DFT results

Within transition-state theory on optB88-vdW//r2SCAN+rVV10, triethylaluminium adsorbed on methylated a-SiO2 representing SiOCH, with surface densities of 2.8 nm⁻² for Si-CH3 and 1.4 nm⁻² for OH (1.45 nm² cell, gas at 10 Pa) (remark: not checked against measurements; one patch of a glass that a learned potential made; the slab may have a lower form) is found to have a log10 of the equilibrium fractional coverage by the intact molecule, ignoring reactions (250 °C) of -4.3.